First-principles data

With GGA-PBEsol, we obtain for MgLaNdCoCd (Pmmm) (1 + 1 superlattice) an avg. distance from Nd to its 2 NNs of 2.483 Å.